With LAK with a full core hole on r2SCAN geometries, we obtain for an O atom (neighbours In at 2.05 Å (which has 4 O), Zn at 2.12 Å (4 O), Zn at 2.14 Å (5 O), Zn at 2.19 Å (5 O); 2.74 Å from the defect) at an O vacancy (charge 0; the missing O was bonded to 1 In and 3 Zn; nearest metals In at 1.7 Å, Zn at 1.8 Å, Zn at 1.9 Å, Zn at 2.3 Å and Zn at 3.4 Å) in amorphous In-Zn-O with In:Zn = 1:3 (1 eV broadening, energy scale calibrated to ZnO's measured peak) (remark: not checked against measurements; a learned potential made the glass) an O K-edge absorption cross section at the 1st of 4 peaks of 0.84 Mb, a σ_abs at O K-edge peak 2 of 4 of 0.83 Mb, an O K-edge NEXAFS cross section at the 3rd of 4 maxima of 0.73 Mb and an oxygen K-edge X-ray absorption cross section at peak 4 of 4 of 0.32 Mb.